First-principles data

r²SCAN+rVV10 run on amorphous SiO2 with 4.1 OH/nm², inhibitor layer of (dimethylamino)trimethylsilane (bound by SiMe3(NMe2) + H* → SiC3H9* + C2H7N), A = 1.45 nm², θ = 0.7 molecules nm⁻² (remark: one patch of a glass that a learned potential made; the slab has a lower form) finished: mean length of the Si-O bonds to the surface = 1.65 Å, mean Bader charge of a molecule's largest adsorbed fragment = 0.88 e, change in the cell's dipole moment from the uninhibited surface (positive if its positive end points outward) = 0.07 e Å